Crystal  System  Functional  Number of vacant Se sites left  Number of vacant W sites left  Number of atoms left out of place (interstitial, shifted or on another element's site)  Number of atoms that took a like atom's site  Final distance of the struck atom from its site [Å]
WSe₂  W recoil, 2H polytype (6 Se neighbours), 150-atom box at 0 K on the r2SCAN+rVV10 lattice, knock-on velocity parallel to [1 -0.71 -0.29 -0.73], 24° from head-on at a bonded neighbour, clearing the Se atom 2.3 Å ahead by 1.0 Å, single 32.6 eV knock-on run  r2SCAN molecular dynamics  1  1  3  1  3.8